DFT results

Calculations on VCe2O2Se2 (C2/m) with r²SCAN yield a magnitude of the O quadrupole coupling constant of 1.06 MHz, a highest NQR transition frequency for O of 0.314 MHz, a V_zz(Se) of 3.54 ×10²¹ V/m² and a η_Q(Se) of 0.84.
With r²SCAN, we obtain for CuTa2 (I4/mcm) a magnitude of the Cu quadrupole coupling constant of 21.9 MHz and a highest NQR transition frequency for Cu of 11.0 MHz.
Calculations on AgCu2SrSb2 (P-3m1) with r²SCAN yield a magnitude of the Cu quadrupole coupling constant of 1.16 MHz, a highest NQR transition frequency for Cu of 0.579 MHz, a V_zz(Ag) of 2.46 ×10²¹ V/m², a η_Q(Ag) of 0.00, a V_zz(Sb) of -6.43 ×10²¹ V/m² and a η_Q(Sb) of 0.00.
Calculations on ZnSrPH (P4/nmm) with r²SCAN yield a magnitude of the Zn quadrupole coupling constant of 1.77 MHz, a highest NQR transition frequency for Zn of 0.530 MHz, a V_zz(P) of -0.41 ×10²¹ V/m², a η_Q(P) of 0.00 and a V_zz(H) of 0.00 ×10²¹ V/m².
With r2SCAN+rVV10, we obtain for V2TaTe6 (C2/m) a magnitude of the V quadrupole coupling constant of 4.71 MHz and a highest NQR transition frequency for V of 0.916 MHz.
Calculations on Al5Pd2La (Immm) with r²SCAN yield a magnitude of the Pd quadrupole coupling constant of 30.0 MHz and a highest NQR transition frequency for Pd of 8.92 MHz.
Calculations on Al5GaSr3Ba2 (P-6m2) with r²SCAN yield a magnitude of the Ga quadrupole coupling constant of 10.4 MHz and a highest NQR transition frequency for Ga of 5.18 MHz.
Calculations on Zr2CrIn2Se6 (C2/m) with r2SCAN+rVV10 yield a magnitude of the Cr quadrupole coupling constant of 18.6 MHz, a highest NQR transition frequency for Cr of 9.42 MHz, a V_zz(Zr) of -1.62 ×10²¹ V/m², a η_Q(Zr) of 0.97, a magnitude of the Zr quadrupole coupling constant of 6.90 MHz and a highest NQR transition frequency for Zr of 1.83 MHz.
Calculations on C12H19NNiSi (P-1) with r2SCAN+rVV10 yield a magnitude of the Ni quadrupole coupling constant of 37.5 MHz, a highest NQR transition frequency for Ni of 18.9 MHz, a V_zz(Si) of 1.44 ×10²¹ V/m² and a η_Q(Si) of 0.07.
With r²SCAN, we obtain for In3AgY3Ge2 (P-62m) a magnitude of the In quadrupole coupling constant of 135 MHz, a highest NQR transition frequency for In of 22.3 MHz, a V_zz(Ge) of -10.1 ×10²¹ V/m², a η_Q(Ge) of 0.00, a magnitude of the Ge quadrupole coupling constant of 48.1 MHz and a highest NQR transition frequency for Ge of 8.01 MHz.
With r²SCAN, we obtain for CuLaCaSi3 (Fmmm) a magnitude of the La quadrupole coupling constant of 9.28 MHz, a highest NQR transition frequency for La of 1.87 MHz, a V_zz(Cu) of 2.53 ×10²¹ V/m², a η_Q(Cu) of 0.35, a magnitude of the Cu quadrupole coupling constant of 13.5 MHz and a highest NQR transition frequency for Cu of 6.87 MHz.
Calculations on Ru3Ta2Ge (P4/mmm) with r²SCAN yield a magnitude of the Ge quadrupole coupling constant of 18.6 MHz and a highest NQR transition frequency for Ge of 3.10 MHz.
With r²SCAN, we obtain for CaV2Ir2 (I4/mmm) a magnitude of the V quadrupole coupling constant of 3.67 MHz and a highest NQR transition frequency for V of 0.786 MHz.
With r²SCAN, we obtain for GdK2RbF6 (C2/m) a magnitude of the K quadrupole coupling constant of 2.50 MHz, a highest NQR transition frequency for K of 1.40 MHz, a V_zz(Gd) of -4.30 ×10²¹ V/m², a η_Q(Gd) of 0.66, a magnitude of the Gd quadrupole coupling constant of 132 MHz and a highest NQR transition frequency for Gd of 70.6 MHz.
With r²SCAN, we obtain for ZnCoZr6 (I4/mmm) a magnitude of the Zn quadrupole coupling constant of 4.78 MHz and a highest NQR transition frequency for Zn of 1.43 MHz.
With r2SCAN+rVV10, we obtain for MnGdKS3 (Cmcm) a magnitude of the Gd quadrupole coupling constant of 306 MHz, a highest NQR transition frequency for Gd of 158 MHz, a V_zz(Mn) of -3.67 ×10²¹ V/m², a η_Q(Mn) of 0.19, a magnitude of the Mn quadrupole coupling constant of 29.3 MHz and a highest NQR transition frequency for Mn of 8.72 MHz.